Computed values

[r2SCAN+rVV10] Sb3Se2 [#166]: interband ε2 (3 eV) = 22, interband ε2 (5 eV) = 4.6
[r²SCAN] Zr3Rh4 [#148]: interband ε2 (0.5 eV) = 71, interband ε2 (0.75 eV) = 51, interband ε2 (1 eV) = 38, interband ε2 (1.25 eV) = 33, interband ε2 (1.5 eV) = 31, interband ε2 (2 eV) = 22
[r²SCAN] Ba2ScInO6 [#225]: interband ε2 (0.5 eV) = 11, interband ε2 (0.75 eV) = 4.4, interband ε2 (1 eV) = 5.5, interband ε2 (1.25 eV) = 2.1, interband ε2 (1.5 eV) = 0.88, interband ε2 (2 eV) = 0.32
[r²SCAN] Y3ZnIn2 [#164]: interband ε2 (3 eV) = 13, interband ε2 (5 eV) = 5.4
[r²SCAN] Nb12ZnAl3 [#47]: interband ε2 (3 eV) = 21, interband ε2 (5 eV) = 11
[r²SCAN] Ca3NiZn3 [#12]: interband ε2 (3 eV) = 5.4, interband ε2 (5 eV) = 2.9
[r²SCAN] ThAgSn [#194]: interband ε2 (3 eV) = 14, interband ε2 (5 eV) = 9.6
[r²SCAN] NiSnP [P21/c]: interband ε2 (3 eV) = 24, interband ε2 (5 eV) = 9.5
[r²SCAN] SrNiGe2Si [#107]: interband ε2 (3 eV) = 19, interband ε2 (5 eV) = 9.3
[r2SCAN+rVV10] Ba3MgGa [Cmcm]: interband ε2 (3 eV) = 5.3, interband ε2 (5 eV) = 2.0
[r2SCAN+rVV10] Y4SnTeSe2 [#10]: interband ε2 (3 eV) = 7.0, interband ε2 (5 eV) = 8.0
[r²SCAN] Y3PdAl3Sn2 [#189]: interband ε2 (3 eV) = 15, interband ε2 (5 eV) = 8.0
[r²SCAN] LaMg2PtSi [#107]: interband ε2 (0.5 eV) = 12, interband ε2 (0.75 eV) = 12, interband ε2 (1 eV) = 18, interband ε2 (1.25 eV) = 25, interband ε2 (1.5 eV) = 28, interband ε2 (2 eV) = 23
[r²SCAN] Ba2AlGe [Amm2]: interband ε2 (0.5 eV) = 6.6, interband ε2 (0.75 eV) = 11, interband ε2 (1 eV) = 13, interband ε2 (1.25 eV) = 14, interband ε2 (1.5 eV) = 14, interband ε2 (2 eV) = 13
[r2SCAN+rVV10] Hg4ZnTe5 [#160]: interband ε2 (0.5 eV) = 3.3, interband ε2 (0.75 eV) = 3.4, interband ε2 (1 eV) = 3.1, interband ε2 (1.25 eV) = 3.8, interband ε2 (1.5 eV) = 4.6, interband ε2 (2 eV) = 11
[r²SCAN] BaAg3In4 [P4/mmm]: interband ε2 (3 eV) = 8.9, interband ε2 (5 eV) = 3.2
[r²SCAN] Ni6RuPt [P4/mmm]: interband ε2 (0.5 eV) = 66, interband ε2 (0.75 eV) = 52, interband ε2 (1 eV) = 47, interband ε2 (1.25 eV) = 43, interband ε2 (1.5 eV) = 36, interband ε2 (2 eV) = 30
[r²SCAN] La4RhSb [#15]: interband ε2 (0.5 eV) = 71, interband ε2 (0.75 eV) = 54, interband ε2 (1 eV) = 40, interband ε2 (1.25 eV) = 29, interband ε2 (1.5 eV) = 22, interband ε2 (2 eV) = 15
[r²SCAN] Ba5Ga3Al2Sn [#187]: interband ε2 (3 eV) = 16, interband ε2 (5 eV) = 4.0
[r²SCAN] CaPdAgGe2 [#119]: interband ε2 (0.5 eV) = 43, interband ε2 (0.75 eV) = 27, interband ε2 (1 eV) = 13, interband ε2 (1.25 eV) = 12, interband ε2 (1.5 eV) = 11, interband ε2 (2 eV) = 8.8
[r²SCAN] NbSn [Cmcm]: interband ε2 (3 eV) = 16, interband ε2 (5 eV) = 12
[r²SCAN] CaGa2Al4 [#65]: interband ε2 (0.5 eV) = 66, interband ε2 (0.75 eV) = 36, interband ε2 (1 eV) = 30, interband ε2 (1.25 eV) = 34, interband ε2 (1.5 eV) = 40, interband ε2 (2 eV) = 32
[r²SCAN] Zr3IrC [#63]: interband ε2 (3 eV) = 12, interband ε2 (5 eV) = 11
[r2SCAN+rVV10] RbUSeS [#160]: interband ε2 (0.5 eV) = 9.2, interband ε2 (0.75 eV) = 5.9, interband ε2 (1 eV) = 3.6, interband ε2 (1.25 eV) = 2.3, interband ε2 (1.5 eV) = 2.9, interband ε2 (2 eV) = 1.1
[r2SCAN+rVV10] Ag2Te3 [#166]: interband ε2 (3 eV) = 4.8, interband ε2 (5 eV) = 4.9
[r²SCAN] ZrNiPd [#12]: interband ε2 (0.5 eV) = 62, interband ε2 (0.75 eV) = 39, interband ε2 (1 eV) = 25, interband ε2 (1.25 eV) = 16, interband ε2 (1.5 eV) = 13, interband ε2 (2 eV) = 13
[r²SCAN] Y2Ga3Al [#69]: interband ε2 (3 eV) = 15, interband ε2 (5 eV) = 8.4
[r2SCAN+rVV10] Sr2Pd3Bi2 [#12]: interband ε2 (3 eV) = 8.9, interband ε2 (5 eV) = 5.7
[r²SCAN] UNpMnFe [#216]: interband ε2 (3 eV) = 23, interband ε2 (5 eV) = 15
[r²SCAN] MgAg2Zn2 [#127]: interband ε2 (3 eV) = 9.1, interband ε2 (5 eV) = 1.9
[r²SCAN] V2RhAu [#123]: interband ε2 (3 eV) = 20, interband ε2 (5 eV) = 7.5
[r²SCAN] ScIrAl [#189]: interband ε2 (3 eV) = 18, interband ε2 (5 eV) = 8.1